Computed values

Compound; Space group; Case; Theory; Remark; ¹H isotropic hyperfine coupling constant [MHz]; ¹H dipolar hyperfine coupling T (A∥ = a_iso + 2T) [MHz]; ∫(ρ↑ − ρ↓) dV over the atom's Voronoi cell [electrons]
polar orthorhombic hafnia; Pca21, orthorhombic; complex of interstitial hydrogen and interstitial hydrogen, charge +1, spin 1/2, about C1 symmetry, nucleus: H with 1 O at 1.04 Å and 2 Hf at 2.30 to 2.50 Å, part of the defect and with the most spin; DD-PBE0 on HSE06 geometries; "this charge is never the stable one; the electron may be partly the host's own"; 47.2; 21.4; 0.272